| Formula | Symmetry | Theory | Compression modulus [GPa] | measured |
|---|---|---|---|---|
| Ge4 N8 Si1 Sn1 | P1, triclinic | PBE | 175 | - |
| Al2 As3 Ga8 P1 Sb6 | P1, triclinic | PET-MAD-S 1.6+D3(BJ) (machine-learned potential) | 59 | - |
| zinc-blende AlN | - | r²SCAN | 210 | AlN (wurtzite, P63mc): bulk modulus = 210 GPa (derived from measured elastic constants) |
| Ga1 In4 N6 Y1 | P-3m1, trigonal | PET-OMAD-S+D3(BJ) (machine-learned potential) | 182 | - |